- PdTiF₆ in R3̄, no. 148: DFT (r2SCAN) zz component of the Ti electric-field-gradient tensor in its principal axis system -0.41 ×10²¹ V/m², quadrupole asymmetry parameter for titanium 0.10, magnitude of the Ti quadrupole coupling constant 2.44 MHz, highest-frequency Ti NQR line 0.522 MHz, zz component of the F electric-field-gradient tensor in its principal axis system 9.47 ×10²¹ V/m², quadrupole asymmetry parameter for fluorine 0.24